Simulation summary

Calculations on Al5As3Sb2 (Imm2) with SCAN yield a hole mass (harmonic mean over directions) of 0.309 m_e.

Calculations on MgSnN2 (Pna2_1) with DFT (r2SCAN) yield a hole mass (harmonic mean over directions) of 0.470 m_e.

Calculations on CuGaOS (P2_1/c) with HSEsol (remark: doubtful) yield a hole mass (harmonic mean over directions) of 0.740 m_e.

Calculations on BaPb2Br3I3 (P-6) with hybrid DFT (HSE06) yield a hole mass (harmonic mean over directions) of 0.726 m_e.

Calculations on Ca3Sn2PbHg3O6Cl6 (Cm) with WC yield a hole mass (harmonic mean over directions) of 1.255 m_e.

Calculations on ZnBi2O4 (C2/m) with r2SCAN+rVV10 yield a hole mass (harmonic mean over directions) of 0.989 m_e.

With DFT (r2SCAN), we obtain for LiO2Cl (P4_2/ncm) a hole mass (harmonic mean over directions) of 4.739 m_e.

Calculations on BaSrRu2Te2O12 (C2) with DFT (r2SCAN) yield a hole mass (harmonic mean over directions) of 2.018 m_e, a largest spin moment on one atom of 1.284 μB and an energy of mixing from SrRuTeO6 and BaRuTeO6 in the P312 structure of 7.079 meV/atom.

With r2SCAN+D3(BJ), we obtain for HfSn4S9Se (Cm) (remark: doubtful) a hole mass (harmonic mean over directions) of 0.482 m_e.

With DFT (LDA), we obtain for HfP2O6ClF (P3m1) (remark: doubtful) a hole mass (harmonic mean over directions) of 2.515 m_e.

With MS0, we obtain for a sheet of WMo2Se3Te3 (Cm) (1 layer) a hole mass (harmonic mean over directions) of 0.556 m_e.

Calculations on Fe4Si5Ge3 (C2) with hybrid DFT (HSE06) yield a hole mass (harmonic mean over directions) of 0.242 m_e and an energy of mixing from FeGe2 and FeSi2 in the P42/mnm structure of 17.90 meV/atom.

Calculations on a freestanding sheet of InTe (R-3m) (3L) with DFT (LDA) yield a hole mass (harmonic mean over directions) of 1.461 m_e.

Calculations on FeC6Sn2N6 (P-3) with DFT (LDA) yield a hole mass (harmonic mean over directions) of 3.234 m_e.

Calculations on Hf2FePtSb2 (I-42d) with vdW-DF-cx yield a hole mass (harmonic mean over directions) of 1.212 m_e.

Calculations on YGaN2 (P3m1) with HSEsol (remark: doubtful) yield a hole mass (harmonic mean over directions) of 1.498 m_e.

Calculations on Na2CdSTe (P3m1) with DFT (LDA) yield a hole mass (harmonic mean over directions) of 0.283 m_e.

With DFT (r2SCAN), we obtain for Cd3Hg2Se3S2 (Cm) a hole mass (harmonic mean over directions) of 0.141 m_e and an energy of mixing from Cd3Hg2Se5 and Cd3Hg2S5 in the Imm2 structure of 6.588 meV/atom.

With OFR2, we obtain for BaSrAl4S8 (C222) a hole mass (harmonic mean over directions) of 0.980 m_e and an energy of mixing from BaAl2S4 and SrAl2S4 in the Cccm structure of 1.513 meV/atom.

With r2SCAN-L, we obtain for Sn2Si5 (C2/m) a hole mass (harmonic mean over directions) of 0.183 m_e.

Calculations on Al2AsSb (P3m1) with r2SCAN+D3(BJ)+SOC yield a hole mass (harmonic mean over directions) of 0.249 m_e.

With DFT (r2SCAN), we obtain for BeAg2SnTe4 (I-4) a hole mass (harmonic mean over directions) of 0.250 m_e.

Calculations on HgS (Pnma) with mTASK yield a hole mass (harmonic mean over directions) of 0.802 m_e.

With DFT (r2SCAN), we obtain for ZnCd2Hg2Se2Te3 (Cm) a hole mass (harmonic mean over directions) of 0.107 m_e and an energy of mixing from Cd3Hg2Se2Te3 and Zn3Hg2Se2Te3 in the Cm structure of 3.240 meV/atom.